DFT results

At the HSE06 hybrid DFT level, P on the O site (P_O) in β-gallium(III) oxide (charge +2, spin 1/2, on the O site with 3 Ga at a mean 1.91 Å, about C1 symmetry, nucleus: O with 1 P at 1.64 Å and 2 Ga at 1.95 to 2.23 Å, 1.64 Å from the atom with the most spin) (remark: this charge is never the stable one) shows a spin-up minus spin-down p occupation in the atom's PAW sphere of 0.073 electrons.
According to HSE06-D3//r2SCAN+rVV10, GaEt3 adsorbed on amorphous SiO2 with 4.1 OH per nm² (molecular adsorbate, areal density 0.69 nm⁻²) (remark: the same calculation in r2SCAN+rVV10 missed its lab check; one small patch, and a learned potential made the glass; the surface is metastable, as it has a lower form) has an adsorption energy, negative when adsorption is favourable of -0.96 eV.
At the r2SCAN meta-GGA level, a hydroxyl's H at interstitial H (charge +1) in a-InGaZnO (In:Ga:Zn = 1:4:1) (remark: such values missed their lab check, which had only other elements; a learned potential made the glass; some sites include a lasting rearrangement of the glass) shows a ²H C_Q magnitude (mean of 8 sites) of 0.250 MHz, a lower end of the range of ²H C_Q magnitudes at 8 sites of 0.150 MHz, a ²H nuclear quadrupole coupling constant C_Q (absolute value, maximum over 8 sites) of 0.289 MHz and a 1σ scatter of absolute ²H C_Q values over 8 sites of 0.050 MHz.
According to r2SCAN+rVV10, a shorted capacitor of tetragonal (P4mm) BaTiO3 (001) between RuO2-ended SrRuO3(001) electrodes (17 cation planes thick, ending in BaO, cubic perovskite SrRuO3 strained to fit the film, abrupt single-domain model, with Pb in place of all the outermost cations at its top interface, polarized toward the top interface, at the interface that the polarization points toward) (remark: not checked against measurements) has a height of the first electrode layer above the film's outermost cations of 1.90 Å, a first-layer buckling of the electrode of 0.03 Å, a σ_Bader (electrode half next to the interface) of -1.63 e/nm², an average Bader charge of the film's outermost O atoms of -1.14 e and a signed distance from the film's outermost cation plane to its outermost oxygen atom (outward positive) of -0.08 Å.
According to r2SCAN meta-GGA, Si on the Hf site (Si_Hf) in monoclinic hafnia (charge 0, C1 symmetry, local vibrational mode: the 2nd highest of 2, mainly a stretch of O-Si) (remark: may lie within the host's longitudinal optical band) has a fraction of the mode's kinetic energy on one O atom 1.66 Å from the defect Si atom of 0.58, a fraction of the mode's kinetic energy localized on the defect's Si atom of 0.23 and a fraction of the mode's kinetic energy on one O atom 1.72 Å from the defect Si atom of 0.04.
At the transition-state theory on optB88-vdW//r2SCAN+rVV10 (no better than guessing on published processes) level, the initial uptake of bis(tert-butylimido)bis(dimethylamido)molybdenum after the inhibitor acetylacetone (enol) (100 Pa; a layer with a one-molecule gap in each cell wherever it stays) on bare Mo(110) versus amorphous SiO2 with 4.1 OH per nm² (precursor at 10 Pa) (remark: r2SCAN+rVV10 missed its lab check on sticking probabilities; first steps on ideal surfaces, not a film's selectivity; one patch of a glass that a learned potential made; the slab has a lower form; this approach missed its lab check on selectivity; uptake on Mo(110) may be too low; uptake on SiO2 may be too high) shows a decadic logarithm of the uptake rate ratio r(Mo(110))/r(SiO2) at 150 °C of -19.4 and a decadic logarithm of the uptake rate ratio r(Mo(110))/r(SiO2) at 250 °C of -18.2.
At the PBE0-D3(BJ)//ωB97X-D3(BJ) level, the gas-phase ion-pair formation e⁻ + GaBr3(thf) → GaBr3⁻ + THF⁺ + e⁻ (thf: tetrahydrofuran) (remark: not checked against measurements) shows a thermochemical threshold E_th(0 K) of 8.09 eV.
At the DFT (PBEsol) level, the (354) face of aluminum (space group Fm-3m) (stepped surface with (111) terraces, unreconstructed) (remark: not checked against measurements) shows a WF of 4.17 eV. As measured, Al (Fm-3m) has a work function of 4.3 eV (approximate value).